First-principles data

reaction Al(CH3)3* → Al(CH3)2* + CH3* on Al/Ni-terminated NiAl(110) precovered with 0.6 iPr-amd per nm², 1.64 nm² cell, iPr-amd: N,N'-diisopropylacetamidinate
functional: rev-vdW-DF2
breaking Al-C bond distance at the TS: 3.01 Å
ν‡ (magnitude of the imaginary frequency, fixed slab): 33 cm⁻¹
net Bader charge of the adsorbate at the transition state: 0.09 e
ZPE correction to the forward barrier: -0.03 eV